{"compound": "Au5PdCa8", "space_group": "I-4", "system": "neutral interstitial Ca, 28-atom simulation cell, with respect to the elemental phases", "method": "LDA", "remark": "doubtful: it includes the strain energy of another functional's geometry", "formation energy [eV]": 0.07}
{"compound": "Sn3Zr5N", "space_group": "P63/mcm", "system": "neutral Zr vacancy (8-fold site), 36-atom simulation cell, with respect to the elemental phases", "method": "r2SCAN", "formation energy [eV]": 1.90}
{"compound": "W7Ta", "space_group": "P-4m2", "system": "neutral W vacancy (site 1 of 3), 32-atom simulation cell, W-rich chemical potentials", "method": "r2SCAN", "formation energy [eV]": 4.32}
{"compound": "ordered In0.5Ga0.375Al0.125Se", "space_group": "P-42m", "system": "neutral Ga vacancy (site 3 of 3), 32-atom simulation cell, with respect to the elemental phases", "method": "PBEsol", "formation energy [eV]": 2.83}
{"compound": "Ta2CuAl5", "space_group": "P4/mmm", "system": "neutral Cu-on-Ta antisite (next to 8 Al and 4 Cu), 32-atom cell, from the pure elements", "method": "r2SCAN", "formation energy [eV]": 0.44}
{"compound": "CuRh3Ti2", "space_group": "P-3m1", "system": "neutral Ti-on-Cu antisite defect, 36-atom simulation cell, with respect to the elemental phases", "method": "HSE06", "remark": "doubtful: it includes the strain energy of another functional's geometry", "formation energy [eV]": -0.57}
{"compound": "cadmium indium selenide", "space_group": "I-42m", "system": "neutral Cd vacancy, 28-atom simulation cell, with respect to the elemental phases", "method": "HSE06", "remark": "doubtful: it includes the strain energy of another functional's geometry", "formation energy [eV]": 3.02}
{"compound": "MgLiFrTe2", "space_group": "I-4m2", "system": "neutral Mg-on-Li antisite defect, 25-atom simulation cell, with respect to the elemental phases", "method": "PBEsol", "formation energy [eV]": 1.74}